orthorhombic TlNa2BO3 (No. 59)
functional: r²SCAN
crystallographic density Dx: 5.42 g/cm^3
energy relative to competing phases: 15 meV atom⁻¹
atomization energy per atom: 4.61 eV atom⁻¹

tetragonal lead tin fluoride
functional: r2SCAN+rVV10
crystallographic density Dx: 7.12 g/cm^3
energy relative to competing phases: -12 meV atom⁻¹
atomization energy per atom: 4.21 eV atom⁻¹
lab value: density = 6.57 g/cm³ (tetragonal, X-ray density)

tetragonal Mg-Pt-Sn compound MgPtSn (No. 131)
functional: r²SCAN
crystallographic density Dx: 8.96 g/cm^3
atomization energy per atom: 4.27 eV atom⁻¹
electronic DOS g(EF): 0.401 per eV per atom

hexagonal Sr2Cu2I (strontium copper iodide) (No. 187)
functional: r²SCAN
crystallographic density Dx: 4.88 g/cm^3
energy relative to competing phases: -34 meV atom⁻¹
atomization energy per atom: 3.20 eV atom⁻¹
electronic DOS g(EF): 0.44 per eV per atom

LaNi2Pt3 (P6/mmm)
functional: r²SCAN
crystallographic density Dx: 13.84 g/cm^3
energy relative to competing phases: -15 meV atom⁻¹
atomization energy per atom: 5.76 eV atom⁻¹
electronic DOS g(EF): 0.76 per eV per atom

trigonal CuScTe2 (copper scandium telluride) (No. 156)
functional: r²SCAN
crystallographic density Dx: 5.82 g/cm^3
energy relative to competing phases: 32 meV atom⁻¹
atomization energy per atom: 4.01 eV atom⁻¹

tetragonal LaTc2Si2 (lanthanum technetium silicide) (No. 139)
functional: r²SCAN
crystallographic density Dx: 7.04 g/cm^3
energy relative to competing phases: 14 meV atom⁻¹
electronic DOS g(EF): 0.78 per eV per atom

orthorhombic BaNiO2 (barium nickel oxide) (No. 63)
functional: r²SCAN
crystallographic density Dx: 5.46 g/cm^3
energy relative to competing phases: 47 meV atom⁻¹
atomization energy per atom: 5.11 eV atom⁻¹

tetragonal Lu-Zn-Ga compound LuZn2Ga2 (No. 139)
functional: r²SCAN
crystallographic density Dx: 8.53 g/cm^3
energy relative to competing phases: -19 meV atom⁻¹
atomization energy per atom: 3.02 eV atom⁻¹
electronic DOS g(EF): 0.17 per eV per atom

cubic PaSb (protactinium antimonide) (No. 225)
functional: GGA-PBEsol
crystallographic density Dx: 10.38 g/cm^3
electronic DOS g(EF): 1.48 per eV per atom

tetragonal Ca-Au-Zn compound CaAu4Zn2 (No. 139)
functional: r²SCAN
crystallographic density Dx: 12.46 g/cm^3
energy relative to competing phases: -4 meV atom⁻¹
atomization energy per atom: 3.17 eV atom⁻¹
electronic DOS g(EF): 0.29 per eV per atom

tetragonal ThHSe (No. 129)
functional: r2SCAN+rVV10
crystallographic density Dx: 9.56 g/cm^3
energy relative to competing phases: 61 meV atom⁻¹
atomization energy per atom: 5.13 eV atom⁻¹
electronic DOS g(EF): 0.49 per eV per atom

orthorhombic MnNiCuGe2 (manganese nickel copper germanide) (No. 51)
functional: r²SCAN
crystallographic density Dx: 7.60 g/cm^3
atomization energy per atom: 4.02 eV atom⁻¹
electronic DOS g(EF): 0.37 per eV per atom

rhombohedral RbKO (rubidium potassium oxide) (No. 166)
functional: r2SCAN+rVV10
crystallographic density Dx: 3.37 g/cm^3
energy relative to competing phases: 9 meV atom⁻¹
atomization energy per atom: 2.70 eV atom⁻¹

trigonal CsNaAc2O4 (cesium sodium actinium oxide) (No. 156)
functional: GGA-PBEsol
crystallographic density Dx: 7.08 g/cm^3

BaPdHfS3 (Ama2)
functional: r²SCAN
crystallographic density Dx: 6.55 g/cm^3
atomization energy per atom: 5.27 eV atom⁻¹

tetragonal CaPoI (No. 129)
functional: r2SCAN+rVV10
crystallographic density Dx: 6.12 g/cm^3
energy relative to competing phases: 120 meV atom⁻¹
atomization energy per atom: 3.39 eV atom⁻¹
electronic DOS g(EF): 0.15 per eV per atom

tetragonal silver aluminate (AgAlO2) (No. 122)
functional: r²SCAN
crystallographic density Dx: 5.48 g/cm^3
energy relative to competing phases: 84 meV atom⁻¹
atomization energy per atom: 5.13 eV atom⁻¹

D022 Pd3Ta
functional: r²SCAN
crystallographic density Dx: 13.68 g/cm^3
energy relative to competing phases: -53 meV atom⁻¹
atomization energy per atom: 5.55 eV atom⁻¹
electronic DOS g(EF): 0.33 per eV per atom

tetragonal Ta-Mo-Re compound Ta5Mo2Re (No. 123)
functional: r²SCAN
crystallographic density Dx: 15.82 g/cm^3
atomization energy per atom: 7.59 eV atom⁻¹
electronic DOS g(EF): 0.56 per eV per atom

columbite titanium dioxide
functional: r²SCAN
crystallographic density Dx: 4.33 g/cm^3
atomization energy per atom: 6.77 eV atom⁻¹
lab value: density = 4.37 g/cm³ (srilankite); TiO2 (tetragonal): cohesive energy = 1905 kJ/mol, or 6.581 eV per atom (atomization energy at 0 K)

rhombohedral CsAgF6 (cesium silver fluoride) (No. 148)
functional: r²SCAN
crystallographic density Dx: 4.19 g/cm^3
energy relative to competing phases: -25 meV atom⁻¹

Li2Cd2In (P4/mbm)
functional: r²SCAN
crystallographic density Dx: 5.89 g/cm^3
energy relative to competing phases: 90 meV atom⁻¹
atomization energy per atom: 1.74 eV atom⁻¹
electronic DOS g(EF): 0.28 per eV per atom

cubic TlPb3S4 (thallium lead sulfide) (No. 221)
functional: r²SCAN
crystallographic density Dx: 7.57 g/cm^3
energy relative to competing phases: 24 meV atom⁻¹
atomization energy per atom: 3.35 eV atom⁻¹
electronic DOS g(EF): 0.22 per eV per atom